First-principles data

We ran DFT (r2SCAN) on Al5O6(BO3) in Cmc21 and found that its average Al vibrational frequency ω_av is 456 cm^-1, its average B vibrational frequency ω_av is 928 cm^-1 and its average O vibrational frequency ω_av is 540 cm^-1.